| Crystal | Symmetry | Method | Remark | Result |
|---|---|---|---|---|
| TiFe4Ir | F-43m | r2SCAN | doubtful | c44 103.2 GPa; max. atomic spin moment m_s 2.714 μ_B; element-resolved orbital moment for the most magnetic element 0.083 μ_B; polycrystalline Poisson's ratio ν (Hill average) 0.296; longitudinal wave speed c_L in a polycrystal 5.562 km s⁻¹; transverse elastic wave velocity in the polycrystal 2.994 km s⁻¹ |
| Hg3Zn2Se5 | R3m | PET-MAD-S 1.6 (machine-learned potential) | - | c44 16.21 GPa; polycrystalline Poisson's ratio ν (Hill average) 0.342; longitudinal wave speed c_L in a polycrystal 3.272 km s⁻¹; transverse elastic wave velocity in the polycrystal 1.604 km s⁻¹; θ_D from the mean sound velocity 179.1 K |
| Pt6HfGe4 | P-6m2 | PET-OMat-S (machine-learned potential) | - | c44 32.66 GPa; polycrystalline Poisson's ratio ν (Hill average) 0.398; longitudinal wave speed c_L in a polycrystal 3.679 km s⁻¹; transverse elastic wave velocity in the polycrystal 1.518 km s⁻¹; θ_D from the mean sound velocity 199.7 K |
| Pd5AuCd2 | I4/mmm | SevenNet-l3i5 (machine-learned potential) | - | c44 69.40 GPa; polycrystalline Poisson's ratio ν (Hill average) 0.372; longitudinal wave speed c_L in a polycrystal 3.961 km s⁻¹; transverse elastic wave velocity in the polycrystal 1.787 km s⁻¹; θ_D from the mean sound velocity 234.5 K |